RPBE ΔSCF on r2SCAN+rVV10 geometries predicts that a surface Ir atom (bonded to 9 Ir, and to I of the adsorbate; level with the adsorbate-free surface's top heavy atom; one of 5 alike) beside intact adsorbed TiI4 on uncovered (111) face of iridium (surface coverage 0.98 nm⁻²) (remark: its lab check passed, but had no case like this; partly dissociated, with a bond stretched by over 18%; at best metastable, as a reacted form is lower) has an Ir 4f7/2 core-level binding energy (CLBE, Fermi-level reference, aligned to one measured peak) of 60.47 eV and a XPS chemical shift of Ir 4f7/2 from the substrate component of -0.33 eV.